Calculated properties

crystal; space group; method; formation energy per atom [eV/atom]
L12 TaRh3; Pm-3m; r2SCAN meta-GGA; -0.65
SrN2; I4/mmm; r2SCAN meta-GGA; -0.65